r2SCAN ΔSCF on r2SCAN+rVV10 geometries run on GaN(101̄0) surface with every topmost Ga capped by one OH and every topmost N by one H, surface Ga atom (bonded to 3 N, and to Cl of the adsorbate; 1.7 Å below the adsorbate-free surface's top heavy atom) beside reacted SiMe3Cl (split into C3H10OSi (with OH from the slab, with no bond to the surface) and Cl (on Ga)), coverage 1.01 per nm² (remark: its lab check passed, but had no case like this; its calibration, in a metal, may not carry over; other products may be lower) finished: binding energy E_b of the gallium 2p3/2 level with respect to the vacuum level of the surface without adsorbates (calibrated to one measured line) = 1122.60 eV
HSE06 ΔSCF on r2SCAN+rVV10 geometries run on amorphous InGaZnO₄ with a surface OH density of 6.9 nm⁻², surface Ga atom (bonded to 3 O, and to N of the adsorbate; 1.4 Å below the adsorbate-free surface's top heavy atom) beside the adsorbed product of the step O-H* + O-Zr(C5H5)(NMe2)2* → (O)2Zr(C5H5)(NMe2)* + HNMe2 (earlier: ZrCp(NMe2)3 binds at O-H and loses NMe2 as HNMe2), coverage 0.86 per nm² (remark: its lab check passed, but had no case like this; one small patch, and a learned potential made the glass; the surface is metastable, as it has a lower form; its calibration, in a metal, may not carry over; the product may have lower forms) finished: binding energy E_b of the gallium 2p3/2 level with respect to the vacuum level of the surface without adsorbates (calibrated to one measured line) = 1122.89 eV
PBEsol ΔSCF on r2SCAN+rVV10 geometries run on fluorinated β-phase Ga₂O₃(010) with terminal and bridging F densities of 2.9 and 8.7 per nm², surface Ga atom (bonded to 3 F and 3 O; 1.5 Å below the adsorbate-free surface's top heavy atom) beside reacted SiMe3Cl (split into C3H9Si (on F) and Cl (on Ga)), coverage 0.73 per nm² (remark: its lab check passed, but had no case like this; the surface is metastable, as it has a lower form; its calibration, in a metal, may not carry over; other products may be lower) finished: binding energy E_b of the gallium 2p3/2 level with respect to the vacuum level of the surface without adsorbates (calibrated to one measured line) = 1124.19 eV
PBEsol ΔSCF on r2SCAN+rVV10 geometries run on clean GaAs(110) surface, surface Ga atom (bonded to 3 As, and to Cl of the adsorbate; 0.3 Å below the adsorbate-free surface's top heavy atom) beside the adsorbed product of the step TiCl4 → TiCl3* + Cl*, coverage 0.74 per nm² (remark: its lab check passed, but had no case like this; its calibration, in a metal, may not carry over; the product may have lower forms) finished: binding energy E_b of the gallium 2p3/2 level with respect to the vacuum level of the surface without adsorbates (calibrated to one measured line) = 1121.77 eV